[harmonic transition-state theory on rev-vdW-DF2] decomposition of chemisorbed or physisorbed AlH2F to surface-bound AlH2 and F on Al/Ru-terminated RuAl(110) (remark: this method missed its lab check on barriers): log10(kf/s⁻¹) at 200 °C = -3.2, log10(kf/s⁻¹) at 300 °C = -0.5, log10(kf/s⁻¹) at 400 °C = 1.4, log10 of the reverse rate constant in s⁻¹ at 300 °C, per site at unit coverages = 12.9, base-10 logarithm of the reactive sticking coefficient at 300 °C = 0.0
[harmonic transition-state theory on r2SCAN+rVV10//rev-vdW-DF2] splitting of W(C6H6)2* into co-products W(C6H6)* and C6H6* on the (110) face of tungsten (remark: the same calculation in rev-vdW-DF2 missed its lab check on barriers; the path may rise further; only an estimate, as no saddle converged): log10(kf/s⁻¹) at 200 °C = 3.0, log10(kf/s⁻¹) at 300 °C = 4.5, log10(kf/s⁻¹) at 400 °C = 5.5, base-10 logarithm of the reactive sticking coefficient at 300 °C = 0.0
[harmonic transition-state theory on optB88-vdW//rev-vdW-DF2] reaction Ru(tmm)(CO)3* → Ru(CH2C(CH)CH2)(CO)3* + H* on Ru(10-15) precovered with 8.9 NH per nm², 1.69 nm² cell, tmm: trimethylenemethane (remark: the same calculation in rev-vdW-DF2 missed its lab check on clean surfaces' barriers; may be too fast, as any rise to the separated fragments isn't counted): log10(kf/s⁻¹) at 200 °C = 1.7, log10(kf/s⁻¹) at 300 °C = 3.7, log10(kf/s⁻¹) at 400 °C = 5.1, base-10 logarithm of the reaction probability per incident gas molecule at 300 °C, if not blocked by the layer = -0.4
[harmonic transition-state theory on rev-vdW-DF2] reaction Rh(acac)(cod)* + O* → Rh(cod)* + CH3C(O)2CHC(CH3)O* on Rh(111) precovered with 5.1 O per nm², 1.57 nm² cell, acac: acetylacetonate, cod: 1,5-cyclooctadiene (remark: this method missed its lab check on clean surfaces' barriers; the barrier may be far too high, as the path may not begin at the reactant's lowest pose; the barrier may be too low, as DFT didn't follow the whole path; DFT didn't follow the whole path; may be too fast, as any rise to the separated fragments isn't counted): log10 of the site-normalized forward rate constant in s⁻¹ at unit coverages, 200 °C = -4.2, log10 of the site-normalized forward rate constant in s⁻¹ at unit coverages, 300 °C = -1.2, log10 of the site-normalized forward rate constant in s⁻¹ at unit coverages, 400 °C = 0.9
[harmonic transition-state theory on optB88-vdW//rev-vdW-DF2] reaction Co(EtCp)2* → Co(EtCp)* + (EtCp)* on Si-terminated CoSi2(111) precovered with 5.4 Cl per nm², 1.49 nm² of surface per periodic cell (remark: the same calculation in rev-vdW-DF2 missed its lab check on clean surfaces' barriers; includes a transfer of charge that depends on the cell, and is probably overstated; the saddle has no imaginary mode on a rigid slab; DFT didn't follow the whole path; the saddle is mainly another motion than the bond's breaking; may be too fast, as any rise to the separated fragments isn't counted): log10(kf/s⁻¹) at 200 °C = -16.7, log10(kf/s⁻¹) at 300 °C = -11.7, log10(kf/s⁻¹) at 400 °C = -8.2
[harmonic transition-state theory on RPBE//rev-vdW-DF2] dissociation step *(CH3)2NNH2 → *N(CH3)2 + *NH2 on Br/Mo(110) with 5.3 Br atoms per nm² already on the surface, 1.12 nm² of surface per periodic cell (remark: the layer rearranges into a higher form than its reference, and a lower one may exist; may be too fast, as any rise to the separated fragments isn't counted; the reactant is unbound in this method, so this means little): log10(kf/s⁻¹) at 200 °C = 8.4, log10(kf/s⁻¹) at 300 °C = 9.3, log10(kf/s⁻¹) at 400 °C = 9.9
[harmonic transition-state theory on r2SCAN+rVV10//rev-vdW-DF2] the reaction Al(N(CH3)2)(Cp)* → Al(N(CH3)2)* + (Cp)* on Al/Cu-terminated θ-CuAl2(101) (remark: the same calculation in rev-vdW-DF2 missed its lab check on barriers): log10(kf/s⁻¹) at 200 °C = 7.6, log10(kf/s⁻¹) at 300 °C = 8.4, log10(kf/s⁻¹) at 400 °C = 9.0, log10 of the reverse rate constant in s⁻¹ at 300 °C, per site at unit coverages = 9.7
[harmonic transition-state theory on RPBE//rev-vdW-DF2] (CH3)2NNH2* dissociation to CH3N(CH2)NH2* and H* on the Ir(111) surface with 1.9 preadsorbed EtCp ligands per nm², 1.61 nm² of surface per periodic cell (remark: may be too fast, as any rise to the separated fragments isn't counted): log10(kf/s⁻¹) at 200 °C = 5.3, log10(kf/s⁻¹) at 300 °C = 6.6, log10(kf/s⁻¹) at 400 °C = 7.5
[harmonic transition-state theory on RPBE//rev-vdW-DF2] the reaction MoBr* → Mo* + Br* on Mo/Si-terminated tetragonal MoSi2(110) (remark: the saddle has no imaginary mode on a rigid slab): log10(kf/s⁻¹) at 200 °C = 2.0, log10(kf/s⁻¹) at 300 °C = 3.9, log10(kf/s⁻¹) at 400 °C = 5.2, log10 of the reverse rate constant in s⁻¹ at 300 °C, per site at unit coverages = 11.1
[harmonic transition-state theory on RPBE//rev-vdW-DF2] step WO2Cl2* + H* -> WO2Cl* + HCl* on Si-terminated tetragonal WSi2(112) at 7.2 H per nm² precoverage, 1.24 nm² of surface per periodic cell (remark: the layer rearranges into a higher form than its reference, and a lower one may exist; may be too fast, as any rise to the separated fragments isn't counted): log10 of the site-normalized forward rate constant in s⁻¹ at unit coverages, 200 °C = -3.5, log10 of the site-normalized forward rate constant in s⁻¹ at unit coverages, 300 °C = -0.5, log10 of the site-normalized forward rate constant in s⁻¹ at unit coverages, 400 °C = 1.6
[harmonic transition-state theory on RPBE//rev-vdW-DF2] *Al(C2H5)2Cl → *Al(C2H5)2 + *Cl on Ni2Al3(10-11) (Al-terminated): log10(kf/s⁻¹) at 200 °C = 8.7, log10(kf/s⁻¹) at 300 °C = 9.2, log10(kf/s⁻¹) at 400 °C = 9.6, log10 of the reverse rate constant in s⁻¹ at 300 °C, per site at unit coverages = 8.2, base-10 logarithm of the reactive sticking coefficient at 300 °C = -0.7
[harmonic transition-state theory on RPBE//rev-vdW-DF2] the reaction AlH(CH3)2I* + Cu* → Al(CH3)2I* + CuH* on Al/Cu-terminated η2-CuAl(001) (axes b < c < a) (remark: the saddle is only one stage's, and another may be higher; the barrier may be too low, as DFT didn't follow the whole path; DFT didn't follow the whole path): log10 of the site-normalized forward rate constant in s⁻¹ at unit coverages, 200 °C = 10.2, log10 of the site-normalized forward rate constant in s⁻¹ at unit coverages, 300 °C = 10.5, log10 of the site-normalized forward rate constant in s⁻¹ at unit coverages, 400 °C = 10.7, log10 of the reverse rate constant in s⁻¹ at 300 °C, per site at unit coverages = 8.2